## rock-salt NbC [Fm-3m], N substituting for C, 12.5% N
PBEsol results
lattice parameter a: 4.443 angstrom
mean dopant–neighbour distance over the 6 closest atoms: 2.286 angstrom
volume change per atom: -0.322 %

## Hf3 Mo2 N6 Nb1 [R3], Zr substitutional on Hf (Zr(Hf)) (site 3 of 3), 1 of 12 replaced
r²SCAN results
lattice parameter a: 5.163 angstrom
c lattice constant: 17.33 angstrom
mean dopant–neighbour distance over the 6 closest atoms: 2.277 angstrom
volume change per atom: 0.145 %

## Nb1 Se2 [P6̄m2]
rVV10 results
lattice parameter a: 3.509 angstrom
c lattice constant: 25.53 angstrom
lab value: a = 3.449, c = 25.19 Å (layered hexagonal)

## Al3 Ge2 Rh1 Y3 [P6̄2m]
r²SCAN results
lattice parameter a: 6.952 angstrom
c lattice constant: 4.228 angstrom
crystal density: 5.591 g/cm3
mean nearest-neighbor separation: 2.744 angstrom
average distance from Al to its 6 nearest neighbors: 2.717 angstrom

## Bi2 Cd1 O6 Pb1 [R3], S substitutional on O (S(O)) (site 1 of 2), 1 of 24 replaced
HSE06 results
lattice parameter a: 6.166 angstrom
c lattice constant: 15.50 angstrom
mean dopant–neighbour distance over the 4 closest atoms: 2.643 angstrom
volume change per atom: 5.432 %

## zinc-blende GaSb, S substitutional on Sb (S(Sb)), 1 of 16 replaced
PBEsol results
lattice parameter a: 6.095 angstrom
mean dopant–neighbour distance over the 4 closest atoms: 2.509 angstrom
volume change per atom: -0.875 %

## zinc-blende Si₀.₅Ge₀.₅, Li substitutional on Si (Li(Si)), 1 of 27 replaced
r²SCAN results
lattice parameter a: 5.551 angstrom
mean dopant–neighbour distance over the 4 closest atoms: 2.473 angstrom
volume change per atom: 0.343 %

## C1 Ga1 Mn3 [R3̄m], Si substitutional on Ga (Si(Ga)), 1 of 7 replaced
r²SCAN results
lattice parameter a: 5.604 angstrom
c lattice constant: 6.861 angstrom
mean dopant–neighbour distance over the 12 closest atoms: 2.758 angstrom
volume change per atom: -0.729 %

## ordered Cd₀.₂Hg₀.₆Zn₀.₂S [Cm], Ga substitutional on Hg (Ga(Hg)) (site 3 of 3), 1 of 9 replaced
r²SCAN results
lattice parameter a: 7.096 angstrom
lattice constant b: 4.100 angstrom
c lattice constant: 16.96 angstrom
mean dopant–neighbour distance over the 4 closest atoms: 2.318 angstrom
volume change per atom: -0.470 %

## Pb1 Te1 [P6₃/mmc]
r²SCAN results
lattice parameter a: 4.543 angstrom
c lattice constant: 7.928 angstrom
crystal density: 7.845 g/cm3
mean nearest-neighbor separation: 3.288 angstrom
shortest interatomic contact: 3.288 angstrom
lab value: Pb1 Te1 (cubic, Fm-3m): density = 8242 kg/m³, or 8.242 g/cm³ (300 K)

## Ba5 P4 [Cmce], Si substitutional on P (Si(P)) (next to 1 P), 1 of 16 replaced
r²SCAN results
lattice parameter a: 16.74 angstrom
lattice constant b: 8.395 angstrom
c lattice constant: 8.483 angstrom
mean shortest interatomic distance from the doping site: 2.287 angstrom
volume change per atom: 0.689 %

## Br2 Ge1 La2 [P3̄m1], As substitutional on Ge (As(Ge)), 1 of 7 replaced
r²SCAN+D3(BJ) results
lattice parameter a: 4.397 angstrom
c lattice constant: 9.908 angstrom
mean dopant–neighbour distance over the 6 closest atoms: 3.077 angstrom
volume change per atom: -0.683 %

## Ga1 Sr3 Zn3 [P1̄], Cu substitutional on Zn (Cu(Zn)) (next to 2 Zn), 1 of 12 replaced
r²SCAN results
lattice parameter a: 4.662 angstrom
lattice constant b: 6.079 angstrom
c lattice constant: 14.96 angstrom
mean dopant–neighbour distance over the 2 closest atoms: 2.546 angstrom
volume change per atom: -0.704 %

## Cd3 Hg3 S2 Te4 [Pm]
r²SCAN results
lattice parameter a: 7.772 angstrom
lattice constant b: 4.490 angstrom
c lattice constant: 11.01 angstrom

## ordered KNaS₀.₅Se₀.₅ [P4mm]
r²SCAN results
lattice parameter a: 4.654 angstrom
c lattice constant: 7.561 angstrom

## Sc6MoAs2 [P-62m]
r²SCAN results
lattice parameter a: 7.309 angstrom
c lattice constant: 4.017 angstrom